- half-Heusler GeNiZr in F-43m, negative charge carriers (e⁻): r²SCAN + spin-orbit coupling (remark: The undoped crystal's own electrons and holes change the coefficient by 10 μV/K or more up to 10¹⁸ per cm³ at 600 K and up to 10¹⁹ at 900 K, and the second set's often at heavier doping and lower temperature too. Those values hang on the gap, and on giving electrons and holes the same relaxation time. HSE06 gives these bands a gap of 0.82 eV) S (300 K, doping 1e+18 cm⁻³) -587 μV K⁻¹, S (300 K, doping 1e+19 cm⁻³) -389 μV K⁻¹, S (300 K, doping 1e+20 cm⁻³) -199 μV K⁻¹, S (300 K, doping 1e+21 cm⁻³) -58 μV K⁻¹
- Ag2S4SiSn in Pmn2_1, hole carriers: HSE06 + spin-orbit coupling S (300 K, doping 1e+18 cm⁻³) 593 μV K⁻¹, S (300 K, doping 1e+19 cm⁻³) 395 μV K⁻¹, S (300 K, doping 1e+20 cm⁻³) 203 μV K⁻¹, S (300 K, doping 1e+21 cm⁻³) 49 μV K⁻¹
- AgGaO8S2 in C2/m, negative charge carriers (e⁻): r²SCAN + spin-orbit coupling S (300 K, doping 1e+18 cm⁻³) -401 μV K⁻¹, S (300 K, doping 1e+19 cm⁻³) -210 μV K⁻¹, S (300 K, doping 1e+20 cm⁻³) -67 μV K⁻¹
- cubic perovskite AlLaO3, hole carriers: r²SCAN + spin-orbit coupling S (300 K, doping 1e+18 cm⁻³) 741 μV K⁻¹, S (300 K, doping 1e+19 cm⁻³) 543 μV K⁻¹, S (300 K, doping 1e+20 cm⁻³) 346 μV K⁻¹, S (300 K, doping 1e+21 cm⁻³) 159 μV K⁻¹
- MgZn2F6 in P42/mnm, holes: r²SCAN + spin-orbit coupling S (300 K, doping 1e+18 cm⁻³) 780 μV K⁻¹, S (300 K, doping 1e+19 cm⁻³) 582 μV K⁻¹, S (300 K, doping 1e+20 cm⁻³) 383 μV K⁻¹, S (300 K, doping 1e+21 cm⁻³) 185 μV K⁻¹
- In2S2Se2Sr in Cccm, hole carriers: HSE06 + spin-orbit coupling S (300 K, doping 1e+18 cm⁻³) 582 μV K⁻¹, S (300 K, doping 1e+19 cm⁻³) 385 μV K⁻¹, S (300 K, doping 1e+20 cm⁻³) 199 μV K⁻¹, S (300 K, doping 1e+21 cm⁻³) 64 μV K⁻¹
- La4Ge3 in I-43d, holes: r²SCAN + spin-orbit coupling (remark: The undoped crystal's own electrons and holes change the coefficient by 10 μV/K or more up to 10¹⁹ per cm³ at 300 K, up to 10²⁰ at 600 K and up to 10²⁰ at 900 K, and the second set's often at heavier doping and lower temperature too. Those values, of which some even have their sign reversed, hang on the overlap, and on giving electrons and holes the same relaxation time. r2SCAN can close a real gap. HSE06 gives these bands no gap) S (300 K, doping 1e+18 cm⁻³) -2 μV K⁻¹, S (300 K, doping 1e+19 cm⁻³) 36 μV K⁻¹, S (300 K, doping 1e+20 cm⁻³) 56 μV K⁻¹, S (300 K, doping 1e+21 cm⁻³) 38 μV K⁻¹
- CuNbF6 in Fm-3m, holes: HSE06 + spin-orbit coupling S (300 K, doping 1e+18 cm⁻³) 842 μV K⁻¹, S (300 K, doping 1e+19 cm⁻³) 644 μV K⁻¹, S (300 K, doping 1e+20 cm⁻³) 445 μV K⁻¹, S (300 K, doping 1e+21 cm⁻³) 245 μV K⁻¹
- α-BrHfN, hole carriers: HSE06 + spin-orbit coupling S (300 K, doping 1e+18 cm⁻³) 507 μV K⁻¹, S (300 K, doping 1e+19 cm⁻³) 309 μV K⁻¹, S (300 K, doping 1e+20 cm⁻³) 117 μV K⁻¹, S (300 K, doping 1e+21 cm⁻³) 15 μV K⁻¹
- BNaS2 in R-3c, negative charge carriers (e⁻): r²SCAN + spin-orbit coupling S (300 K, doping 1e+18 cm⁻³) -722 μV K⁻¹, S (300 K, doping 1e+19 cm⁻³) -524 μV K⁻¹, S (300 K, doping 1e+20 cm⁻³) -325 μV K⁻¹, S (300 K, doping 1e+21 cm⁻³) -125 μV K⁻¹
- pyrochlore Cd2O7Ta2, hole carriers: r²SCAN + spin-orbit coupling S (300 K, doping 1e+18 cm⁻³) 773 μV K⁻¹, S (300 K, doping 1e+19 cm⁻³) 574 μV K⁻¹, S (300 K, doping 1e+20 cm⁻³) 376 μV K⁻¹, S (300 K, doping 1e+21 cm⁻³) 176 μV K⁻¹
- Cd4HgO5 in C2/m, negative charge carriers (e⁻): r²SCAN + spin-orbit coupling (remark: The undoped crystal's own electrons and holes change the coefficient by 10 μV/K or more up to 10²⁰ per cm³ at 300 K, up to 10²⁰ at 600 K and up to 10²⁰ at 900 K, and the second set's often at heavier doping and lower temperature too. Those values, of which some even have their sign reversed, hang on the overlap, and on giving electrons and holes the same relaxation time. r2SCAN can close a real gap) S (300 K, doping 1e+18 cm⁻³) 37 μV K⁻¹, S (300 K, doping 1e+19 cm⁻³) 34 μV K⁻¹, S (300 K, doping 1e+20 cm⁻³) -1 μV K⁻¹